First-principles data

At the r²SCAN level, the monoclinic BiTi3Te (001) surface in P2_1/m shows a specific surface energy of 0.4 J m-2.
According to r²SCAN, the orthorhombic Sc2TeS2 (011) surface in Immm has an ionization potential of 5.8 eV.